Computed values

At the DFT-r2SCAN level, praseodymium ruthenium boride (PrRu2B2) (space group Fddd, orthorhombic) shows an optical dielectric constant (real part, 633 nm) of 6.5 and an imaginary part of the relative permittivity at 633 nm of 24.